In$_4$GaAlN$_6$ [R3, #146], C atom occupying a N lattice site (next to 4 In), site fraction 1/12 by vdW-DF-cx (remark: doubtful) -> total spin magnetic moment of the cell 0.125 Bohr magnetons, max. atomic spin moment m$_s$ 0.045 Bohr magnetons
Rb$_2$PdHg$_2$Cl$_8$ [C2/m, #12], neutral antisite Hg on the Rb sublattice, cell size N$_{atoms}$ = 26 by GGA-PBEsol -> total spin magnetic moment of the cell 0.937 Bohr magnetons, max. atomic spin moment m$_s$ 0.376 Bohr magnetons
InGaAsSb [P3m1, #156], Ti atom occupying a Ga lattice site, site fraction 1/9 by GGA-PBEsol (remark: doubtful: the moment doesn't fit the electron count, so bands are partly filled on this k-mesh) -> total spin magnetic moment of the cell 0.750 Bohr magnetons, max. atomic spin moment m$_s$ 0.589 Bohr magnetons
Li$_2$H$_4$O$_2$BrI [Pmm2, #25], neutral H vacancy (site 1 of 2), cell size N$_{atoms}$ = 40 by LDA -> total spin magnetic moment of the cell 1 Bohr magnetons, max. atomic spin moment m$_s$ 0.266 Bohr magnetons
ferroelectric lithium metaniobate, Si atom occupying a Li lattice site, 25% Si-doped by MS-B86bl -> total spin magnetic moment of the cell 3.001 Bohr magnetons, max. atomic spin moment m$_s$ 1.004 Bohr magnetons
Ca$_2$Ga$_2$O$_5$ [Ima2, #46], P atom occupying an O lattice site (6-fold site), site fraction 1/20 by LDA -> total spin magnetic moment of the cell 1.001 Bohr magnetons, max. atomic spin moment m$_s$ 0.276 Bohr magnetons
dimagnesium silicide (Mg$_2$Si) [Fm-3m, #225], Ni atom occupying a Mg lattice site, site fraction 1/16 by r²SCAN (remark: doubtful) -> total spin magnetic moment of the cell 0.296 Bohr magnetons, max. atomic spin moment m$_s$ 0.155 Bohr magnetons
VPtSe4, P_Se defect (site 3 of 4) in a sheet, doped with 12.5% phosphorus by PBEsol+SOC -> total spin magnetic moment of the cell 1.003 Bohr magnetons, max. atomic spin moment m$_s$ 0.575 Bohr magnetons, maximum absolute site-resolved orbital moment m$_{orb}$ 0.006 Bohr magnetons
SnGe$_2$SiSe$_8$ [P2, #3], In atom occupying a Ge lattice site (site 2 of 2), site fraction 1/8 by r²SCAN -> total spin magnetic moment of the cell 0.933 Bohr magnetons, max. atomic spin moment m$_s$ 0.076 Bohr magnetons
FrMnSb [P4/nmm], neutral Mn vacancy, 24-atom cell by GGA-PBEsol -> total spin magnetic moment of the cell 3.079 Bohr magnetons, max. atomic spin moment m$_s$ 3.794 Bohr magnetons
HfTi$_3$Ni$_4$Si$_4$ [P-43m, #215], neutral antisite Ni on the Ti sublattice, cell size N$_{atoms}$ = 24 by r²SCAN (remark: doubtful: the moment doesn't fit the electron count, so bands are partly filled on this k-mesh) -> total spin magnetic moment of the cell 3.641 Bohr magnetons, max. atomic spin moment m$_s$ 1.159 Bohr magnetons
Ga2Al5PAs6 [Cm], neutral Al vacancy (site 4 of 5), 28-atom cell by optB86b-vdW (remark: doubtful) -> total spin magnetic moment of the cell 0.330 Bohr magnetons, max. atomic spin moment m$_s$ 0.056 Bohr magnetons
rock-salt strontium monoxide, Rh atom occupying a Sr lattice site, site fraction 1/27 by r²SCAN (remark: doubtful: a missing or small moment may come from starting with too little spin, or none) -> total spin magnetic moment of the cell 1 Bohr magnetons, max. atomic spin moment m$_s$ 0.941 Bohr magnetons
KAgRuCl$_6$ [P312, #149], Se atom occupying a Cl lattice site, 16.7% Se-doped by r²SCAN -> total spin magnetic moment of the cell 1 Bohr magnetons, max. atomic spin moment m$_s$ 0.746 Bohr magnetons
InNH$_5$OF$_4$ [P-1, #2], neutral H vacancy (site 3 of 5), cell size N$_{atoms}$ = 24 by mBJ -> total spin magnetic moment of the cell 1 Bohr magnetons, max. atomic spin moment m$_s$ 0.765 Bohr magnetons
Ag4Br3I [I-42m], neutral Br vacancy (site 2 of 2), 32-atom cell by mTASK (remark: doubtful) -> total spin magnetic moment of the cell 1 Bohr magnetons